Simulation summary

InGaZnO4:Se (R3m, 6.25% substitution on the O site, [Se] = 3.1×10²¹ cm⁻³), crystal with Ga and Zn in separate layers, periodic array of neutral dopants, site beside 1 Ga and 3 Zn, at the undoped r2SCAN lattice, site symmetry 3m, no spin-orbit coupling by TASK on r2SCAN geometries (remark: not checked against measurements; another form is close in energy, and other methods may prefer it) → impurity potential seen by electrons 2.69 eV from EC at a crystal momentum transfer of 1.12 Å⁻¹ (rms matrix element × V_cell) 69 eV Å³
β-phase Ga2O3 (C2/m) at a doping level of 1.6×10²¹ cm⁻³ (Mo substituting for 4.17% of the Ga atoms), dopants: neutral and periodic, site neighbors: 6 O, lattice: undoped r2SCAN, SOC: off by HSE06 on r2SCAN geometries (remark: not checked against measurements) → impurity potential seen by electrons 1.21 eV from EC at a crystal momentum transfer of 0.67 Å⁻¹ (rms matrix element × V_cell) 48 eV Å³
4H-SiC:N (P63mc, 0.781% of C sites, [N] = 3.8×10²⁰ cm⁻³), ordered array of neutral impurities on hexagonal (h) sites, 4 nearest-neighbor Si, pure host's r2SCAN lattice, local symmetry 3m, spin-orbit coupling neglected by TASK on r2SCAN geometries (remark: not checked against measurements; another form is close in energy, and other methods may prefer it) → impurity potential seen by electrons 0.00 eV from EC at a crystal momentum transfer of 1.18 Å⁻¹ (rms matrix element × V_cell) 37 eV Å³
InGaZnO4 (R3m) with H on 6.25% of the O sites (3.1×10²¹ cm⁻³), crystal with Ga and Zn in separate layers, periodic array of neutral dopants, site beside 1 Ga and 3 Zn, at the undoped r2SCAN lattice, no spin-orbit coupling by r²SCAN (remark: not checked against measurements) → impurity potential seen by electrons 2.69 eV from EC at a crystal momentum transfer of 1.12 Å⁻¹ (rms matrix element × V_cell) 140 eV Å³